Calculated properties

PBE0-D3(BJ)/SMD//B3LYP-D4 run on the aqueous cleavage of the Si-Si bond of SiF3-SiH2F (a cluster model of silicon) by OH⁻, 3 further explicit waters, etchant at 1 mol/L, associative path (remark: this method missed its lab check) finished: Gibbs energy barrier at 25 °C (largest rise from the reactants or any minimum reached first) = 79.0 kJ/mol, log10 of the Eyring rate per bond in s⁻¹ (25 °C, 1 mol/L of etchant) = -1.1
rev-vdW-DF2 run on (111) face of bare rhodium, ordered monolayer of the phosphonic acid C6H6F9O3P (R-PO(OH)2 → RPO3H* + ½ H2, R = 1H,1H,2H,2H-perfluorohexyl), areal density 2.3 nm⁻², 1-molecule supercell (remark: not checked against measurements) finished: reaction energy per molecule (from the uncoated surface and the gas, negative if favourable) = -1.50 eV, reaction energy per area (from the uncoated surface and the gas, negative if favourable) = -3.4 eV/nm², work function of the uncoated surface = 5.46 eV